hexagonal zirconium monoxide (P$\bar{6}$2m, No. 189), +1.6% uniaxial strain along [1-100], other dimensions held / PBEsol / softest optical mode frequency at q = 0 (negative if unstable): 187.2 1/cm
orthorhombic CaPb$_{2}$F$_{6}$ (Immm, No. 71) / PBEsol / softest optical mode frequency at q = 0 (negative if unstable): 58.41 1/cm / direction-averaged optical dielectric constant: 3.078 / long-wavelength index of refraction (isotropic average): 1.754